DFT results

Within r2SCAN on r2SCAN+rVV10 geometries, a surface O atom (bonded to 2 Zn, and to Al of the adsorbate; 1.5 Å below the adsorbate-free surface's top heavy atom) beside reacted AlMe2Cl (split into C2H6Al (on F, O and Zn) and Cl (on Zn)) on wurtzite ZnO(10-10) face after fluorination to 11.9 F atoms per nm² (adsorbate coverage of 0.75 per nm²) (remark: the surface is metastable, as it has a lower form; other products may be lower) is found to have an initial-state Bader charge of O (no core hole) of -1.39 e and a Bader charge on core-ionised O, counting the hole's positive charge of -0.85 e.